CoMnCaP2 in I-4m2 | r2SCAN meta-GGA | net magnetization: 0.37 μB/atom
Sr2Pd3Ag in P63/mmc | r2SCAN meta-GGA | lightness in the CIE L*a*b* color space: 78 | CIE a*: 0.00 | CIELAB b* (+ yellow, − blue): 4 | CIE 1976 a,b chroma: 4
LaRuZn4 in Cmmm | r2SCAN meta-GGA | ħω_p: 3.71 eV | rms electron group velocity at E_F: 4.67 ×10⁵ m/s | ρ·λ: 18.7 ×10⁻¹⁶ Ω m² | minimum plasma frequency: 2.59 eV | largest intraband plasma frequency: 4.90 eV | ρλ along the most favorable axis: 10.7 ×10⁻¹⁶ Ω m²
AgPd3La2P4 in P-4m2 | r2SCAN meta-GGA | K_0: 120 GPa